Lu4TlN3 (P6_3/mmc, hexagonal)
functional: DFT (r2SCAN)
computed energy band gap: 0.00 eV

Pt3Ca2O8 (R-3m, rhombohedral)
functional: hybrid DFT (HSE06)
computed energy band gap: 2.91 eV

zinc-blende ZnS (F-43m)
functional: hybrid DFT (HSE06)
computed energy band gap: 3.38 eV
expt.: band gap 3.68 eV (zincblende, 300 K)

Zn2SiO4-II
functional: hybrid DFT (HSE06)
computed energy band gap: 4.74 eV
expt.: Zn2SiO4 (willemite, R-3): band gap 5.4 eV